alpha-quartz SiO2(0001) bearing 9.7 geminal silanol groups per square nanometer, surface Si atom (bonded to 4 O; 1.0 Å below the surface's top heavy atom; one of 7 alike) by r2SCAN+rVV10 → min. Si-O bond distance 1.62 angstrom, longest Si–O bond length 1.64 angstrom